Simulation summary

Within r²SCAN+rVV10, C2H3KS3 (P21/c) is found to have an in-plane electron effective mass of 2.3 m0, an electron DOS effective mass of 7.2 m0, a 300 K effective density of conduction-band states NC of 4.9e+20 cm^-3, a splitting between the lowest and second-lowest conduction bands of 0.00 eV, a hole effective mass mp* of 12 m0 and a mh* (∥ layers) of 23 m0.

lanthanum scandium platinum oxide (La2Sc2Pt2O) (I4/mmm) was studied in r2SCAN, where its N(EF) including spin-orbit coupling equals 0.70 per eV per atom and its spin-orbit-corrected cohesive energy E_coh equals 5.86 eV/atom.

Within r²SCAN+rVV10, La2ScTe2S2 (I4/mmm) is found to have a mean interband ε″ (800–2500 nm) of 3.1.

barium lutetium iridium oxide (Ba3Lu2IrO9) (P-3m1) was studied in r2SCAN, where its ΔE to next VB (same spin) equals 0.00 eV.

Within r²SCAN+rVV10, Cs2ReO2S2 (C2/c) is found to have an abs(CQ) for Re of 810 MHz, a max. NQR freq. (Re) of 235 MHz, an oxygen electric field gradient (Vzz) of -3.21 ×10²¹ V/m², a quadrupole asymmetry parameter for oxygen of 0.08, an abs(CQ) for O of 1.99 MHz and a max. NQR freq. (O) of 0.595 MHz.

Within r²SCAN+U, Ba2La2MnW2O12 (R-3m) is found to have a ΔE to next VB (same spin) of 0.04 eV.

strontium cobalt nitride (Sr3CoN3) (P63/m) was studied in r2SCAN, where its strontium electric field gradient (Vzz) equals 10.1 ×10²¹ V/m², its quadrupole asymmetry parameter for strontium equals 0.05, its abs(CQ) for Sr equals 74.7 MHz, its max. NQR freq. (Sr) equals 12.4 MHz, its cobalt electric field gradient (Vzz) equals 9.82 ×10²¹ V/m² and its quadrupole asymmetry parameter for cobalt equals 0.05.

Ni3TeO6 (R-3) was studied in r²SCAN+U, where its Ni spin moment magnitude (with SOC) equals 1.69 μ_B.

calcium silver tin selenide (CaAgSn2Se4) (P2/m) was studied in r²SCAN+rVV10, where its E_f equals -0.8 eV/atom.

Within r2SCAN, cesium lithium copper fluoride (Cs2LiCu3F12) (R-3m) is found to have a net magnetic moment μ of 0.0 μB/atom.

C13H9BrOS (P21) was studied in r²SCAN+rVV10, where its S 3p orbital occupancy per atom equals 3.7, its DOS-weighted average of E − E_VBM over occupied S 3p states equals -3.52 eV, its Br 4p orbital occupancy per atom equals 5.0 and its DOS-weighted average of E − E_VBM over occupied Br 4p states equals -2.47 eV.

Within r2SCAN, Ba4B2ON4 (Cmce) is found to have an effective electron mass in the b direction of 0.83 m0, a conduction-band effective mass along c of 1.1 m0 and an electron effective mass along [100] of 8.0 m0.